{"formula": "CuBe(100)", "sg": "Pm3̄m, No. 221", "case": "16.0 Å slab, relaxed in the 1×1 cell, cut between atomic planes 1.34 Å apart, with Cu outermost on one side and Be on the other, on the side cut with Be outermost, for the outermost Be atom", "xc": "DFT-r2SCAN", "outward displacement from the bulk site [Å]": -0.20, "lateral displacement from the bulk site [Å]": 0.00, "Bader charge [e]": 1.40, "shortest Be-Cu distance [Å]": 2.198}
{"formula": "H interstitial near the interfaces of ZrO₂ on SiO₂ on Si(001)", "case": "1.3 Å into the amorphous SiO2 from interface 1, the upper (001) face of Si against SiO2, bonded to 1 O at charge +1, bonded to 1 Si at charge -1", "xc": "DFT-HSE06", "remark": "one site in one model; its depth differs with its charge", "net spin moment (charge state -1) [μB]": 0.00, "length of the H atom's shortest bond, to Si (charge state -1) [Å]": 1.446, "intrinsic atomic orbital (IAO) charge of the H atom (charge state -1) [e]": -0.16}
{"formula": "gaseous GeO(OH)", "case": "name: hydroxooxogermanium", "xc": "binary-encounter-Bethe (BEB) theory on G0W0 levels//ωB97X-D3(BJ)", "remark": "not checked against measurements", "electron-impact ionization rate coefficient (Maxwellian electrons, kT = 2 eV) [m³/s]": 1.2e-16, "electron-impact ionization rate coefficient (Maxwellian electrons, kT = 3 eV) [m³/s]": 1.1e-15, "electron-impact ionization rate coefficient (Maxwellian electrons, kT = 5 eV) [m³/s]": 8e-15, "electron-impact ionization rate coefficient (Maxwellian electrons, kT = 10 eV) [m³/s]": 4.4e-14}
{"formula": "hexagonal germanium dioxide", "case": "F_O–F_O, charge +1, spin 1/2, about C1 symmetry", "xc": "r2SCAN on HSE06 geometries", "remark": "this charge is never the stable one", "net spin on all the F atoms [electrons]": 0.10, "net spin on all the Ge atoms [electrons]": 0.55, "net spin on all the O atoms [electrons]": 0.35}
{"formula": "an O vacancy near the interface of nitrided SiO2 on Si(001)", "case": "2.7 Å into the amorphous SiO2 from interface 1, at a site bonded to 2 Si", "xc": "DFT-HSE06", "remark": "one site in one model; one charge is only metastable; this method missed its lab check; includes rebonding", "vertical level above valence band of Si (charge +2 to +1) [eV]": 0.24, "relaxation energy after the vertical transition (charge +2 to +1) [eV]": 1.45, "mass-weighted displacement ΔQ between the charge states (+2/+1) [amu^½ Å]": 11.3}
{"formula": "amorphous In-Ga-Zn-O (In:Ga:Zn = 1:3:6)", "case": "O atom (bonded to 2 Ga and 2 Zn; 3.91 Å from the defect) at an O vacancy (charge 0; the missing O was bonded to 2 Ga and 1 Zn; nearest metals Ga at 1.0 Å, Ga at 2.0 Å, Zn at 2.4 Å, Zn at 3.1 Å and Zn at 3.6 Å)", "xc": "DFT-r2SCAN", "remark": "such values missed their lab check; a learned potential made the glass", "quadrupole coupling C_Q of ¹⁷O [MHz]": 2.38, "field-gradient asymmetry η": 0.64}
{"formula": "gallium nitride (GaN)", "case": "Ca_Ga–Mn_Ga, charge -1, spin 2, about Cs symmetry, nucleus: Mn with 4 N at 1.87 to 2.04 Å, part of the defect and with the most spin", "xc": "PBEsol on HSE06 geometries", "remark": "transition-metal guests' couplings missed their lab check; the orbital term is left out, and may be large", "isotropic ⁵⁵Mn hyperfine coupling a [MHz]": -81.6, "axial ⁵⁵Mn hyperfine coupling b (A∥ = a + 2b) [MHz]": 16.8}
{"formula": "amorphous In-Ga-Zn oxide (In:Ga:Zn = 1:2:1)", "case": "Ga atom (bonded to 4 O; 2.88 Å from the defect) at an O vacancy holding one H (charge +1; as H on metal; the missing O was bonded to 2 Ga and 1 Zn; nearest metals Ga at 1.7 Å, Zn at 2.2 Å, Ga at 2.9 Å, Ga at 3.0 Å and Zn at 3.3 Å)", "xc": "DFT-r2SCAN", "remark": "not checked against measurements; a learned potential made the glass; includes a lasting rearrangement of the glass; without the cell's charged background, about 0.2 eV higher per unit of positive charge; with the core hole its sign may differ", "initial-state Ga 1s binding-energy shift (relative to its element's mean in the defect-free film) [eV]": 0.71, "initial-state Ga 1s binding-energy shift (relative to the same atom without the defect) [eV]": 0.71}
{"formula": "single Nb dopant replacing a host atom 3.9 Å under the Pd(100) surface", "xc": "RPBE on rescaled rev-vdW-DF2 geometries", "remark": "the same calculation in rev-vdW-DF2 missed its lab check on pure metals", "substitution energy (Nb taken from solid Nb, Pd returned to solid Pd) [eV]": -2.73}
{"formula": "β-phase ZrF₄(100) with a single added ZrF₄ unit", "case": "reaction Zr* + 4 F* + 2 CO(g) → ZrF4(CO)2(g) at the added Zr atom (originally bonded to 6 F), 1.54 nm² cell", "xc": "ωB97M-V//r2SCAN+rVV10", "remark": "not checked against measurements", "overall reaction energy per atom removed [eV]": 1.50}
{"formula": "amorphous In-Ga-Zn oxide (In:Ga:Zn = 5:1:6)", "case": "O atom (bonded to 1 In and 3 Zn; 2.68 Å from the defect) at interstitial H (charge +1; as a hydroxyl; nearest metals In at 2.6 Å, In at 2.6 Å, Zn at 2.7 Å, Zn at 2.7 Å and In at 3.0 Å)", "xc": "HSE06 on r2SCAN geometries", "remark": "such values missed their lab check; a learned potential made the glass", "quadrupole coupling C_Q of ¹⁷O [MHz]": -2.31}
{"formula": "adsorbed Al(CH₃)₃ splitting into adsorbed Al(CH₃)₂ and CH₃ on the η2-CuAl(001) slab (Al/Cu-terminated, axes b < c < a)", "xc": "RPBE//rev-vdW-DF2", "remark": "this method puts whole depositions too far uphill", "reaction energy (each species adsorbed separately) [eV]": -0.28}
{"formula": "hydroxylated ZnO(101̄0) surface of wurtzite with 3.0 terminal OH, 3.0 bridging OH and 3.0 H₂O molecules per nm²", "case": "O atom (in C5HF6O2; bonded to C, and to Zn of the surface) of reacted hexafluoroacetylacetone (enol) (split into C5HF6O2 (on Zn) and H (on O)), coverage 0.75 per nm²", "xc": "HSE06 ΔSCF on r2SCAN+rVV10 geometries", "remark": "not checked against measurements; other products may be lower", "core-level O 1s binding-energy shift (relative to O bonded to C in gaseous Hhfac) [eV]": -2.29}
{"formula": "tungsten (W)", "sg": "Pm3̄n, No. 223", "case": "Agᵢ center", "xc": "RPBE on r2SCAN geometries", "remark": "not checked against measurements", "solution energy (against bulk Ag) [eV]": 9.23}
{"formula": "ordered Sc₀.₁₂₅Al₀.₈₇₅N", "sg": "Cm, No. 8", "case": "Pd_Al center, an ordered alloy, on the 2a site with 4 N neighbours at a mean 1.91 Å, with the pure elements as reservoirs", "xc": "rev-vdW-DF2 with HSE06 band edges", "remark": "not checked against measurements", "formation energy with Fermi level in mid gap [eV]": 6.67, "most stable charge with Fermi level in mid gap [e]": -1}
{"formula": "niobium carbide (NbC)", "sg": "Fm3̄m, No. 225", "case": "Cdᵢ diffusion", "xc": "DFT-r2SCAN", "remark": "not checked against measurements", "migration barrier (in all three dimensions) [eV]": 3.21, "solution energy at the highest saddle (against bulk Cd) [eV]": 13.46, "energy of the true interstitial above the lowest form, where it takes a host atom's site [eV]": 1.47, "migration barrier as a true interstitial, never resting on a host atom's site [eV]": 1.74}